Calculated properties

With all-electron r²SCAN ΔSCF on r²SCAN+rVV10 geometries, we obtain for an I atom (bonded to Ga; one of 3 alike) of gaseous gallium triiodide (GaI3) (isolated molecule) (remark: its lab check passed, but lacked some of these elements) a ΔBE(I 3d5/2) vs. I bonded to H in HI(g) of -0.98 eV.
Calculations on an I atom (in H2ISi; bonded to Si, and to Ga of the surface) of reacted SiH2I2 (split into H2ISi (on Ga and N) and I (on Ga)) on clean (10-10)-oriented GaN surface (coverage 1.01 per nm²) with HSE06 ΔSCF on r²SCAN+rVV10 geometries (remark: not checked against measurements; other products may be lower) yield a ΔBE(I 3d5/2) vs. I bonded to Si in SiH2I2(g) of -1.14 eV.
Calculations on an I atom (bonded to Hf) of intact adsorbed HfI4 on amorphous Si2N2O with 1.7 NH2, 3.4 OH and 3.4 NH per nm² (coverage 0.85 per nm²) with r²SCAN ΔSCF on r²SCAN+rVV10 geometries (remark: not checked against measurements; one small patch, and a learned potential made the glass; the surface is metastable, as it has a lower form; a bond of the surface opens) yield a ΔBE(I 3d5/2) vs. I bonded to Hf in HfI4(g) of -3.23 eV, a ΔBE_initial(I 3d5/2) vs. I bonded to Hf in HfI4(g) of -2.40 eV and a final-state effect on the I 3d5/2 core-electron binding energy shift from I bonded to Hf in gaseous HfI4 of -0.83 eV.
With r²SCAN ΔSCF on r²SCAN+rVV10 geometries, we obtain for an I atom (bonded to Hf) of intact adsorbed HfI4 on bare monoclinic HfO2(-111) (coverage 0.76 per nm²) (remark: not checked against measurements) a ΔBE(I 3d5/2) vs. I bonded to Hf in HfI4(g) of -2.21 eV, a ΔBE_initial(I 3d5/2) vs. I bonded to Hf in HfI4(g) of -1.25 eV and a final-state effect on the I 3d5/2 core-electron binding energy shift from I bonded to Hf in gaseous HfI4 of -0.96 eV.